| crystal | case | functional | remark | deformation energy of the surface [eV] | deformation energy of the adsorbate [eV] | interaction energy of the deformed adsorbate and surface [eV] | nonlocal dispersion term of the adsorption energy [eV] |
|---|---|---|---|---|---|---|---|
| AlMe2(OiPr) adsorbed on bare Pt(111) | molecular adsorption, coverage 0.94 nm⁻² | r2SCAN+rVV10 | partly dissociated, with a bond stretched by over 18% | 0.45 | 4.30 | -7.79 | -0.75 |